Relaxed structures from a DFT study of N on C's site at the perfect screw dislocation in SiC (F-43m)

They can include metastable forms and reference structures, such as a clean host or a free molecule. Learned potentials proposed many of the starting structures, and made any amorphous part.

The defect in the dipole's cell (C287NSi288, charge +1), relaxed in r2SCAN:
576
Lattice="16.3671 -15.1168 1.5399 15.8743 15.1168 -1.5401 0 0 12.3218" pbc="T T T"
Si 23.152 7.871 -0.747
C 10.64 7.188 -0.564
C 21.361 7.275 -0.59
Si 10.643 5.305 -0.516
Si 12.423 7.83 -0.461
Si 19.55 10.425 -0.46
C 14.235 4.707 -0.38
C 19.581 4.759 -0.438
Si 16.01 5.357 -0.375
C 16 7.244 -0.408
Si 17.779 7.891 -0.438
C 12.419 9.715 -0.432
C 17.77 9.78 -0.397
Si 14.193 10.365 -0.363
Si 14.263 2.821 -0.271
C 14.173 12.251 -0.252
Si 15.936 12.909 -0.222
C 10.923 -0.393 0.049
Si 31.342 0.304 0.018
Si 23.1 0.417 -0.03
C 15.88 14.798 -0.028
Si 4.423 0.368 0.068
C 19.766 -2.816 0.312
Si 10.875 -2.279 0.296
C 4.373 2.25 0.298
Si 27.686 2.78 0.324
Si 21.545 -2.159 0.37
C 25.908 2.118 0.413
C 9.128 -2.99 0.524
Si 6.149 2.868 0.504
Si 9.092 -4.817 0.602
C 6.142 4.755 0.584
C 23.399 -5.346 0.67
Si 24.062 5.346 0.695
C 24.067 7.232 0.739
C 7.285 -5.362 0.841
Si 7.939 5.339 0.818
C 7.94 7.228 0.774
Si 25.187 -4.743 0.914
C 22.261 4.784 0.921
Si 9.738 7.828 0.931
C 25.166 -2.82 0.993
Si 22.257 2.924 0.998
Si 20.463 7.907 0.988
C 20.46 9.799 1.035
Si 5.421 -2.136 1.144
C 8.271 -0.462 1.121
C 9.805 2.144 1.076
C 11.552 4.683 1.069
Si 13.332 5.326 1.135
Si 18.685 5.383 1.111
C 13.321 7.213 1.097
C 18.68 7.27 1.085
Si 15.1 7.86 1.133
Si 11.518 10.342 1.094
C 3.649 -2.798 1.201
Si 26.956 -2.253 1.215
C 20.493 2.249 1.213
Si 11.576 2.795 1.179
C 16.909 4.736 1.174
C 15.09 9.747 1.169
Si 16.864 10.397 1.17
C 15.165 2.192 1.307
Si 16.931 2.85 1.282
C 16.836 12.285 1.283
C 26.852 -0.376 1.457
C 18.751 -0.295 1.536
Si 1.751 0.341 1.547
Si 9.947 0.266 1.462
Si 15.226 0.308 1.511
Si 28.654 0.277 1.545
Si 20.487 0.36 1.452
C 13.475 -0.353 1.557
C 5.317 -0.255 1.576
C 15.41 -12.918 1.747
Si 13.517 -2.236 1.747
Si 17.174 -12.268 1.766
C 17.083 -2.837 1.768
Si 18.85 -2.175 1.786
C 28.601 2.161 1.809
Si 3.476 2.876 1.84
C 17.15 -10.358 1.87
Si 13.572 -9.799 1.921
Si 18.936 -9.737 1.94
C 13.582 -7.909 1.941
Si 15.334 -7.249 1.939
C 15.343 -5.386 1.87
Si 17.114 -4.716 1.888
C 11.755 -2.889 1.852
C 11.795 -10.441 1.979
C 18.907 -7.847 1.961
C 20.702 -5.318 2.018
Si 11.76 -4.77 1.959
Si 8.18 -2.249 2.01
Si 9.983 -7.285 2.122
Si 20.71 -7.204 2.063
C 9.986 -5.407 2.121
Si 22.5 -4.694 2.149
C 22.505 -2.794 2.053
Si 6.998 0.445 2.106
C 7.052 2.309 2.097
Si 24.98 2.803 2.097
C 24.981 4.695 2.161
Si 23.155 7.879 2.333
Si 6.376 -4.695 2.445
C 8.857 4.697 2.431
C 26.105 -5.409 2.471
C 6.385 -2.793 2.539
Si 23.119 0.445 2.486
C 23.175 2.308 2.495
Si 8.86 2.805 2.495
Si 21.362 5.394 2.503
C 10.635 7.205 2.517
C 21.364 7.277 2.494
Si 24.303 -2.249 2.582
C 19.583 4.761 2.644
Si 10.645 5.315 2.565
Si 12.42 7.836 2.619
Si 17.778 7.889 2.642
C 12.411 9.723 2.649
Si 19.548 10.42 2.62
C 27.875 -2.889 2.739
C 14.232 4.702 2.701
Si 16.008 5.354 2.705
C 15.999 7.241 2.672
C 17.769 9.776 2.683
Si 14.188 10.368 2.718
Si 2.727 -2.175 2.806
Si 29.639 -2.238 2.843
C 12.482 2.158 2.782
C 17.831 2.225 2.842
Si 14.256 2.814 2.811
Si 19.597 2.877 2.752
C 14.164 12.256 2.829
Si 15.93 12.91 2.861
C 29.594 -0.351 3.034
C 21.439 -0.257 3.016
Si 12.534 0.278 3.046
Si 17.874 0.34 3.043
C 10.732 -0.376 3.134
C 2.629 -0.288 3.055
C 16.128 -0.323 3.079
Si 26.068 0.265 3.129
Si 31.345 0.305 3.08
Si 4.365 0.36 3.14
C 15.866 14.798 3.057
C 18.073 -12.882 3.286
Si 14.499 -12.305 3.323
C 14.423 -2.873 3.3
Si 16.184 -2.206 3.274
C 14.477 -10.413 3.432
Si 16.249 -9.766 3.432
C 16.248 -7.875 3.442
C 18.016 -5.337 3.45
Si 14.437 -4.754 3.417
C 19.77 -2.799 3.391
Si 10.833 -2.251 3.377
Si 21.544 -2.135 3.449
C 4.37 2.253 3.378
Si 27.695 2.793 3.414
C 19.825 -10.354 3.487
Si 12.67 -7.283 3.515
Si 18.027 -7.22 3.495
C 12.668 -5.403 3.481
Si 19.8 -4.687 3.514
C 24.391 -0.462 3.47
C 25.926 2.144 3.516
Si 10.893 -9.809 3.568
Si 21.609 -9.726 3.628
C 10.896 -7.926 3.612
C 21.6 -7.845 3.636
C 9.046 -2.82 3.6
Si 6.136 2.924 3.595
Si 9.063 -4.742 3.679
C 6.136 4.785 3.671
Si 23.399 -7.246 3.798
C 23.403 -5.363 3.75
Si 24.058 5.34 3.774
C 24.066 7.229 3.815
C 7.28 -5.345 3.923
Si 7.941 5.346 3.9
C 7.94 7.233 3.856
Si 25.216 -4.819 3.991
C 22.265 4.756 4.008
Si 9.737 7.829 4.029
C 25.248 -2.991 4.068
Si 22.268 2.869 4.088
C 11.546 4.673 4.149
Si 20.459 7.906 4.069
C 20.453 9.792 4.117
Si 5.423 -2.158 4.223
C 9.785 2.117 4.178
Si 13.329 5.322 4.215
Si 18.683 5.382 4.192
C 13.32 7.21 4.176
C 18.678 7.268 4.165
Si 15.1 7.859 4.212
C 15.09 9.747 4.247
Si 11.516 10.339 4.187
Si 16.866 10.398 4.249
C 3.649 -2.808 4.279
Si 26.998 -2.282 4.295
C 20.495 2.249 4.294
Si 11.566 2.78 4.266
C 16.908 4.736 4.254
C 15.165 2.192 4.384
Si 16.93 2.85 4.361
C 16.84 12.287 4.361
C 27.044 -0.393 4.543
Si 20.544 0.37 4.524
C 13.473 -0.358 4.604
C 5.258 -0.289 4.633
C 18.782 -0.286 4.612
Si 1.748 0.339 4.64
Si 15.222 0.306 4.573
Si 28.738 0.276 4.628
Si 6.979 0.418 4.622
Si 9.901 0.241 4.72
C 15.41 -12.923 4.825
Si 17.175 -12.269 4.85
Si 13.515 -2.241 4.815
C 11.752 -2.897 4.909
C 17.088 -2.83 4.852
Si 18.856 -2.167 4.868
C 28.62 2.162 4.889
Si 3.473 2.875 4.924
C 17.153 -10.378 4.956
Si 13.574 -9.793 5.001
Si 18.93 -9.735 5.021
C 13.571 -7.904 5.036
C 18.921 -7.848 5.046
Si 15.343 -7.253 5.002
C 15.339 -5.37 4.964
Si 11.761 -4.777 5.027
Si 17.115 -4.714 4.966
C 11.799 -10.434 5.065
Si 20.707 -7.212 5.144
C 20.699 -5.327 5.095
C 22.488 -2.822 5.112
C 24.384 -0.471 5.145
Si 9.983 -7.289 5.183
C 9.984 -5.41 5.17
Si 22.49 -4.708 5.221
C 7.041 2.241 5.155
Si 24.959 2.797 5.179
C 24.97 4.693 5.243
Si 8.174 -2.3 5.268
Si 23.154 7.871 5.414
Si 6.366 -4.709 5.533
Si 24.296 -2.301 5.486
C 8.848 4.69 5.51
C 26.102 -5.408 5.583
C 6.367 -2.821 5.641
C 8.264 -0.47 5.607
C 23.164 2.241 5.598
Si 8.839 2.797 5.574
Si 10.643 5.305 5.645
Si 21.36 5.396 5.574
C 10.639 7.188 5.597
C 21.362 7.275 5.571
C 19.582 4.76 5.723
Si 12.422 7.83 5.7
Si 17.779 7.891 5.723
C 12.418 9.715 5.729
Si 19.55 10.425 5.701
C 27.871 -2.895 5.843
Si 19.595 2.875 5.829
C 14.236 4.707 5.781
Si 16.011 5.357 5.786
C 16 7.244 5.753
C 17.77 9.78 5.764
Si 14.192 10.364 5.798
Si 2.732 -2.17 5.886
Si 29.635 -2.241 5.936
C 12.5 2.161 5.864
C 17.828 2.225 5.922
Si 14.264 2.821 5.89
C 14.173 12.251 5.909
Si 15.936 12.908 5.939
Si 26.022 0.24 6.031
C 29.592 -0.354 6.147
C 2.659 -0.283 6.141
C 21.381 -0.291 6.12
Si 12.618 0.277 6.123
Si 17.871 0.341 6.113
Si 23.101 0.418 6.13
C 15.88 14.797 6.133
C 10.924 -0.394 6.21
C 16.114 -0.32 6.156
Si 31.341 0.304 6.179
Si 4.422 0.369 6.229
C 18.072 -12.888 6.371
Si 14.507 -12.299 6.403
C 14.412 -2.863 6.383
Si 16.177 -2.203 6.352
C 14.482 -10.41 6.512
Si 16.254 -9.762 6.507
C 16.247 -7.875 6.541
C 18.016 -5.34 6.53
Si 14.433 -4.747 6.495
C 19.771 -2.81 6.473
Si 10.877 -2.28 6.457
Si 21.546 -2.156 6.531
C 4.372 2.251 6.459
Si 27.685 2.779 6.484
C 19.825 -10.354 6.57
Si 10.885 -9.806 6.648
Si 12.663 -7.281 6.594
Si 18.026 -7.224 6.57
C 12.659 -5.396 6.564
Si 19.798 -4.694 6.592
C 25.906 2.117 6.574
Si 21.607 -9.718 6.719
C 10.883 -7.914 6.696
C 21.605 -7.836 6.723
C 9.129 -2.991 6.684
Si 6.147 2.869 6.665
C 6.14 4.756 6.745
C 23.4 -5.345 6.831
Si 9.094 -4.818 6.763
Si 23.402 -7.237 6.881
Si 24.062 5.346 6.855
C 7.938 7.229 6.935
C 24.069 7.232 6.901
C 7.285 -5.362 7.002
Si 7.937 5.34 6.978
Si 25.187 -4.743 7.074
C 22.261 4.784 7.083
Si 9.736 7.828 7.092
Si 20.463 7.907 7.149
C 25.167 -2.82 7.153
C 9.805 2.144 7.236
Si 22.257 2.924 7.159
C 11.552 4.683 7.23
C 18.68 7.27 7.246
C 20.46 9.798 7.196
Si 5.421 -2.137 7.305
C 8.271 -0.462 7.282
Si 11.577 2.795 7.34
C 16.909 4.736 7.335
Si 13.332 5.326 7.296
Si 18.685 5.383 7.272
C 13.321 7.213 7.258
Si 15.1 7.86 7.293
C 15.089 9.747 7.33
Si 11.518 10.342 7.255
Si 16.864 10.396 7.331
C 3.649 -2.798 7.362
Si 26.956 -2.253 7.376
C 20.493 2.25 7.375
Si 16.931 2.85 7.443
C 16.837 12.284 7.444
C 15.165 2.193 7.468
C 26.852 -0.375 7.618
Si 9.948 0.266 7.623
Si 20.487 0.361 7.612
C 13.475 -0.353 7.719
C 5.317 -0.255 7.737
C 18.752 -0.293 7.697
Si 1.751 0.339 7.71
Si 15.226 0.308 7.672
Si 28.654 0.277 7.705
C 15.41 -12.923 7.909
Si 17.174 -12.268 7.931
C 17.084 -2.834 7.929
Si 13.519 -2.237 7.909
Si 18.851 -2.173 7.945
C 17.153 -10.378 8.04
C 15.338 -5.372 8.045
Si 17.112 -4.716 8.041
C 11.756 -2.89 8.014
C 28.601 2.162 7.969
Si 3.475 2.874 8.002
C 11.793 -10.442 8.141
Si 13.571 -9.797 8.074
Si 18.93 -9.734 8.101
C 13.568 -7.907 8.117
C 18.922 -7.845 8.129
Si 15.341 -7.255 8.079
Si 11.763 -4.772 8.118
Si 20.709 -7.205 8.226
C 20.705 -5.317 8.178
C 22.507 -2.793 8.214
Si 8.18 -2.249 8.171
Si 9.986 -7.286 8.283
C 9.988 -5.408 8.283
Si 22.5 -4.694 8.309
Si 6.998 0.445 8.267
C 7.053 2.309 8.257
Si 24.98 2.803 8.257
C 24.982 4.696 8.323
Si 23.156 7.879 8.494
C 26.104 -5.409 8.632
Si 6.376 -4.695 8.605
Si 23.119 0.445 8.647
C 8.857 4.697 8.591
C 6.386 -2.793 8.7
Si 24.303 -2.249 8.743
C 23.175 2.308 8.656
Si 8.86 2.805 8.656
Si 10.645 5.315 8.725
Si 21.363 5.394 8.664
C 10.635 7.205 8.678
C 21.364 7.277 8.655
C 19.583 4.761 8.805
C 15.999 7.241 8.833
Si 12.42 7.836 8.78
Si 17.778 7.888 8.803
C 12.411 9.723 8.81
C 17.769 9.776 8.844
Si 19.548 10.419 8.781
C 27.875 -2.889 8.9
C 12.482 2.159 8.943
Si 19.597 2.877 8.913
C 14.232 4.702 8.862
Si 16.008 5.354 8.866
Si 14.188 10.368 8.879
Si 2.728 -2.176 8.968
Si 29.639 -2.238 9.004
C 17.831 2.226 9.004
Si 14.256 2.815 8.971
C 14.164 12.257 8.99
Si 15.93 12.91 9.021
C 2.63 -0.29 9.217
C 16.128 -0.323 9.241
C 21.439 -0.257 9.177
C 29.594 -0.349 9.194
Si 12.534 0.278 9.207
Si 17.874 0.341 9.204
Si 31.346 0.305 9.24
C 15.867 14.799 9.218
C 10.732 -0.376 9.295
Si 26.069 0.266 9.29
Si 4.366 0.359 9.301
Si 16.183 -2.205 9.433
C 18.074 -12.885 9.452
Si 14.499 -12.305 9.479
C 14.423 -2.871 9.468
Si 10.833 -2.251 9.537
C 4.371 2.251 9.54
C 14.477 -10.413 9.592
Si 16.249 -9.767 9.583
C 16.248 -7.876 9.639
Si 18.027 -7.22 9.646
C 12.669 -5.401 9.646
C 18.016 -5.337 9.609
Si 14.438 -4.753 9.573
C 19.771 -2.799 9.552
Si 21.544 -2.135 9.609
C 24.392 -0.461 9.632
Si 27.696 2.794 9.573
C 19.824 -10.356 9.651
Si 10.893 -9.809 9.727
Si 12.671 -7.282 9.671
Si 19.8 -4.688 9.671
C 25.927 2.145 9.677
Si 21.608 -9.727 9.79
C 10.897 -7.926 9.78
C 21.598 -7.846 9.802
Si 9.064 -4.742 9.84
C 9.046 -2.82 9.761
Si 6.138 2.923 9.756
C 6.137 4.784 9.832
C 23.403 -5.363 9.912
Si 24.058 5.34 9.934
Si 23.398 -7.246 9.961
C 7.941 7.232 10.018
C 24.065 7.229 9.977
C 7.28 -5.345 10.084
Si 7.943 5.345 10.061
Si 25.216 -4.819 10.152
C 25.248 -2.991 10.229
Si 22.268 2.869 10.249
C 22.265 4.755 10.169
Si 9.737 7.829 10.191
Si 20.459 7.905 10.23
C 9.785 2.117 10.339
C 11.546 4.674 10.31
C 13.32 7.211 10.336
C 18.678 7.268 10.326
C 20.453 9.791 10.278
Si 11.517 10.339 10.348
C 3.649 -2.809 10.441
Si 5.423 -2.158 10.383
Si 11.567 2.78 10.427
C 16.908 4.736 10.415
Si 13.329 5.322 10.376
Si 18.683 5.382 10.353
Si 15.1 7.859 10.373
C 15.09 9.748 10.408
Si 16.866 10.398 10.409
Si 26.999 -2.281 10.456
C 15.164 2.192 10.546
C 20.495 2.248 10.456
Si 16.93 2.85 10.522
C 16.84 12.287 10.522
C 27.045 -0.39 10.704
Si 15.221 0.306 10.734
Si 20.544 0.369 10.685
C 13.472 -0.356 10.767
C 5.259 -0.29 10.794
C 18.781 -0.287 10.773
Si 1.749 0.338 10.8
Si 28.74 0.278 10.789
Si 6.98 0.417 10.783
Si 9.901 0.242 10.881
C 15.411 -12.919 10.985
Si 17.174 -12.27 11.012
C 17.087 -2.833 11.013
Si 13.513 -2.239 10.977
Si 18.855 -2.168 11.027
C 28.624 2.17 11.049
C 17.149 -10.363 11.125
Si 15.334 -7.248 11.142
C 15.345 -5.383 11.139
Si 17.116 -4.714 11.119
C 11.751 -2.895 11.07
Si 3.477 2.872 11.085
C 11.802 -10.431 11.227
Si 13.575 -9.794 11.153
Si 18.936 -9.741 11.183
C 13.584 -7.904 11.21
C 18.903 -7.853 11.215
Si 11.758 -4.775 11.186
Si 9.981 -7.288 11.345
Si 20.708 -7.212 11.309
C 9.983 -5.409 11.332
C 20.696 -5.33 11.257
C 22.487 -2.823 11.273
C 24.385 -0.471 11.306
C 7.042 2.24 11.316
Si 24.96 2.798 11.34
Si 22.49 -4.709 11.382
Si 8.173 -2.3 11.428
C 24.972 4.693 11.404
Si 24.296 -2.301 11.647
C 26.102 -5.408 11.744
Si 6.366 -4.709 11.694
Si 8.84 2.796 11.735
C 8.849 4.69 11.67
Si 21.359 5.396 11.735
C 6.367 -2.821 11.802
C 8.264 -0.471 11.768
C 23.164 2.24 11.759
C 27.871 -2.894 12.004
Si 2.733 -2.17 12.047
C 12.5 2.163 12.025
Si 19.595 2.875 11.99
Si 29.635 -2.24 12.097
C 17.828 2.224 12.083
Si 26.022 0.24 12.193
C 29.592 -0.352 12.308
C 2.66 -0.283 12.301
C 16.114 -0.322 12.317
C 21.379 -0.294 12.281
Si 12.617 0.279 12.285
Si 17.871 0.34 12.274
C 18.073 -12.886 12.531
C 14.412 -2.865 12.544
Si 16.176 -2.204 12.513
Si 14.513 -12.299 12.562
C 14.49 -10.391 12.672
C 19.827 -10.356 12.731
Si 16.256 -9.784 12.667
N 16.244 -7.875 12.701
Si 18.049 -7.218 12.733
C 12.658 -5.394 12.725
C 18.001 -5.355 12.691
Si 14.427 -4.744 12.655
Si 10.885 -9.805 12.809
Si 12.659 -7.276 12.754
Si 19.8 -4.699 12.754
Si 21.611 -9.721 12.881
C 10.884 -7.913 12.857
C 21.604 -7.838 12.885
Si 23.404 -7.237 13.043
